DFT results

underdense amorphous InGaZnO4 of density 5.53 g/cm³, O atom (bonded to 1 In, 1 Ga and 2 Zn at 1.90 to 2.32 Å), defect-free, melt-quenched sample 1
functional: HSE06 on r²SCAN geometries
remark: such values missed their lab check; a learned potential made the glass; the sign means little, as η is near 1
electric quadrupole coupling constant C_Q of the O-17 nucleus: -1.02 MHz